DFT results

amorphous oxide of In and Ga in the atomic ratio 3:1, O atom (neighbours In at 2.05 Å (which has 5 O), In at 2.11 Å (6 O), In at 2.12 Å (5 O)), pristine, quenched model 8, 1 eV broadening, energies calibrated against the measured ZnO peak
functional: r²SCAN with half a core hole
remark: not checked against measurements; a learned potential made the glass
oxygen K-edge photoabsorption cross section at peak 1 of 5: 1.15 Mb
absolute height of the 2nd of 5 peaks in the oxygen K-edge absorption spectrum: 1.11 Mb
photoabsorption cross-section σ at the 3rd of 5 O K-edge peaks: 0.66 Mb
O K-edge absorption cross section at the 4th of 5 peaks: 0.64 Mb
O K-edge absorption cross section at the 5th of 5 peaks: 0.57 Mb

amorphous oxide of In and Zn in the atomic ratio 1:2, O atom (neighbours Zn at 1.97 Å (which has 4 O), Zn at 2.03 Å (4 O), In at 2.11 Å (5 O), In at 2.31 Å (6 O); 2.23 Å from the defect) at an O vacancy (charge +2; the missing O was bonded to 2 In and 2 Zn; nearest metals Zn at 1.7 Å, In at 2.2 Å, In at 2.3 Å, Zn at 2.9 Å and Zn at 3.2 Å), broadened by 1 eV, energy scale aligned to the experimental peak of ZnO
functional: LAK with a full core hole on r²SCAN geometries
remark: not checked against measurements; a learned potential made the glass
oxygen K-edge photoabsorption cross section at peak 1 of 4: 1.21 Mb
absolute height of the 2nd of 4 peaks in the oxygen K-edge absorption spectrum: 0.58 Mb
photoabsorption cross-section σ at the 3rd of 4 O K-edge peaks: 0.43 Mb
O K-edge absorption cross section at the 4th of 4 peaks: 0.38 Mb

amorphous indium gallium zinc oxide with an atomic ratio of In:Ga:Zn = 2:3:1, O atom (neighbours Ga at 2.04 Å (which has 5 O), In at 2.13 Å (5 O), Ga at 2.17 Å (5 O), In at 2.18 Å (5 O)), defect-free, quenched sample 6, rearranged to a lower-energy structure, broadened by 1 eV, energy axis aligned to the experimental ZnO peak
functional: r²SCAN with a full core hole
remark: not checked against measurements; a learned potential made the glass
oxygen K-edge photoabsorption cross section at peak 1 of 3: 1.17 Mb
absolute height of the 2nd of 3 peaks in the oxygen K-edge absorption spectrum: 0.71 Mb
photoabsorption cross-section σ at the 3rd of 3 O K-edge peaks: 0.41 Mb

glassy In2O3, mean spectrum of 8 random O atoms, pristine, quenched model 6, 1 eV broadening, energies calibrated against the measured ZnO peak
functional: r²SCAN with half a core hole
remark: not checked against measurements; a learned potential made the glass
oxygen K-edge photoabsorption cross section at peak 1 of 2: 1.18 Mb
absolute height of the 2nd of 2 peaks in the oxygen K-edge absorption spectrum: 0.84 Mb